Task: estimate the PBEsol result for FeNiAg2 (space group P4mm).
Answer: orbital magnetic moment μL of the most magnetic species 0.075 μB

Task: estimate the r2SCAN result for Rb2MoOCl5 (space group I4mm, tetragonal) (biaxially strained by +1% in the (110) plane).
Answer: largest local magnetic moment (spin contribution) 0.877 μB, ΔE vs. the undeformed cell 0.242 meV atom⁻¹ and average in-plane normal stress (+ tensile, − compressive) 0.208 GPa

Task: estimate the r2SCAN result for Al2PAs (space group P-4m2, tetragonal).
Answer: ρ 3.067 g/cc, average nearest-neighbor distance ⟨dNN⟩ 2.406 Å, a-axis length 3.942 Å, unit-cell parameter c 11.14 Å and avg. NN distance at the Al site (4 neighbors) 2.413 Å

Q: What does PBEsol+SOC give for Co4GeSi (space group P4/mmm, tetragonal)?
A: The net spin moment is 0.20 μB/atom.

Q: What does HSE06+D3 give for C16H8Br2As2O2 (space group P21/c) (remark: doubtful: the cells may differ in a second way, such as a distortion that only some of them made, so their differences needn't come from the stated change)?
A: The calculated minimum direct energy gap is 1.239 eV.

Task: estimate the r2SCAN result for Y2CoPd3 (space group R-3m, rhombohedral).
Answer: V/N 18.0 Å3/atom

Q: What does LDA give for HfInS2 (space group R-3m, rhombohedral)?
A: The calculated band gap Eg is 0.00 eV.

Task: estimate the HSE06 result for BeTe (space group F-43m) (+1.6% biaxial strain in the (111) plane, other dimensions held).
Answer: calculated minimum direct energy gap 4.351 eV, harmonic mean of the directional hole effective masses 0.290 m_e, ΔE vs. the undeformed cell 5.375 meV atom⁻¹ and average in-plane normal stress (+ tensile, − compressive) 2.335 GPa
As measured, unstrained BeTe (zinc blende, F-43m) has a smallest direct gap of 4.1 eV (300 K, optical reflection).

Q: What does HSE06 give for Co2B3 (space group P6_3/mmc, hexagonal)?
A: The wavenumber of the lowest-lying optical phonon at the Brillouin zone centre (negative if imaginary) is 155.6 cm-1.

Task: estimate the PET-OMat-S (machine-learned potential) result for Cr2Ir3Pt3 (space group Fmmm, orthorhombic).
Answer: V/N 14.3 Å3/atom

Q: What does BEEF-vdW give for PdTi (space group Pm-3m, cubic) (under 16 GPa pressure)?
A: The density of states within about 0.2 eV of the Fermi energy is 1.546 states/eV per atom, the ⟨vF⟩ is 3.647 10⁵ m/s, the elastic stiffness c11 is 173.1 GPa, the elastic stiffness c12 is 234.1 GPa and the elastic stiffness c44 is 65.11 GPa.

Task: estimate the r2SCAN result for Fe2Pd9Bi (space group I4/mmm) (at 7.5 GPa) (remark: not the ground state).
Answer: density of states within about 0.4 eV of the Fermi energy 0.617 states/eV per atom, spin polarization P close to the Fermi level -40.98 % and largest local magnetic moment (spin contribution) 3.600 μB